First-principles data

hybrid DFT (HSE06) run on Na1 Po1 Se2 (#141), (101)-oriented surface, d_slab = 10.7 Å finished: work function = 4.0 eV